DFT results

r²SCAN gives As in Si(001) at −4% strain under H at Δμ = −0.215 eV a surface energy of 0.504 J/m², a clearing potential of -1.02 eV, a mean surface stress of 1.07 N/m, a distance to a phase boundary of 0.11 eV and a segregation energy of -0.898 eV.
r²SCAN gives germanium in silicon (001) strained by −3% and exposed to antimony at Δμ = −0.3 eV a surface energy of 0.674 J/m², a clearing potential of -0.983 eV and a distance to a phase boundary of 0.68 eV.